rhombohedral CoMn₃Hf₂ (space group R3̄m); r2SCAN meta-GGA; magnetic moment: 1.33 μB per atom